We ran DFT (PBEsol) on Ti5Hf (Amm2) (on the lattice of Ti5Ta) and found that its calculated energy band gap is 0.0 eV.

We ran HSE06 hybrid DFT on Cd3Zn5Te8 (No. 160) (pressurized to 6 GPa) and found that its calculated energy band gap is 2.0 eV.

We ran DFT-LDA on NbAg2 (No. 71) and found that its calculated energy band gap is 0.0 eV.

We ran HSE06 hybrid DFT on Fe3GaCd2 (No. 123) (fixed Fe3GaAl2 cell) and found that its calculated energy band gap is 0.0 eV.

When carbon dioxide phase III (pressurized to 6 GPa) is calculated with HSE06+D3 (remark: doubtful: two programs disagree under rVV10), the calculated energy band gap is 8.4 eV.

We ran HSE06 hybrid DFT on AlB2-type molybdenum diboride (under biaxial strain of +3% in the (11-20) plane) and found that its calculated energy band gap is 0.0 eV. In experiments on unstrained MoB2 (hexagonal, P6/mmm), the band gap is 0 eV (metallic, no gap).

When Cu2FeSiS4 (Pmn21) (spins parallel) is calculated with HSE06 hybrid DFT, the calculated energy band gap is 2.0 eV.

When Co2Pt2Cu3 (No. 12) (biaxially strained by +1.5% in the (001) plane, cell otherwise fixed) is calculated with DFT (PBEsol), the calculated energy band gap is 0.0 eV.

When NiIn4Ag (No. 123) (under biaxial strain of +0.5% in the (001) plane) is calculated with DFT-LDA, the calculated energy band gap is 0.0 eV.

When Rh4Pt6NiRu (No. 2) is calculated with HSE06 hybrid DFT, the calculated energy band gap is 0.0 eV.

We ran TM on Sc2OS2 (No. 129) (under biaxial strain of +1.2% in the (001) plane) and found that its calculated energy band gap is 0.0 eV.

We ran r²SCAN-L on WTa2S4Se2 (P-6m2) (-3% biaxial strain in the (0001) plane) and found that its calculated energy band gap is 0.0 eV.

We ran HSE06 hybrid DFT on VNbTaO6 (No. 102) (FM) and found that its calculated energy band gap is 0.9 eV.

When YAgCuCd (No. 216) is calculated with HSE06 hybrid DFT, the calculated energy band gap is 0.0 eV.

When Ti7Te (No. 225) (pressurized to 9 GPa) is calculated with LDA (VWN), the calculated energy band gap is 0.0 eV.

We ran MGGAC on PdZrMoSe6 (No. 156) and found that its calculated energy band gap is 0.0 eV.